Simulation summary

| Formula | Space group | Theory | Average volume per atom [A^3/atom] |
|---|---|---|---|
| Cu6Ag2Ge | Imm2 | SevenNet-0 (machine-learned potential) | 14 |
| Co2ZrSi2 | Fmmm | HSE06 | 13 |